DFT results

| Formula | Space group | Functional | Remark | Result |
|---|---|---|---|---|
| Al₂Mo₃W₂ | R3̄m | r2SCAN | - | density 10.85 g cm⁻³; average nearest-neighbor distance 2.634 Å; lattice parameter a 4.446 Å; unit cell dimension c 19.02 Å; average distance from W to its 8 nearest neighbors 2.729 Å; average distance from Mo to its 8 nearest neighbors 2.701 Å |
| TiNbCN | I4₁md | HSE06 | - | density of states N(E) averaged over approximately EF ± 0.4 eV 0.253 states/eV per atom |
| HfRhZn2 | Cmm2 | HSE06 | - | density of states N(E) averaged over approximately EF ± 0.4 eV 0.407 states/eV per atom |
| NbAu | P4/mmm | OFR2 | doubtful: it includes the strain energy of another functional's geometry | heat of formation -0.14 eV/atom |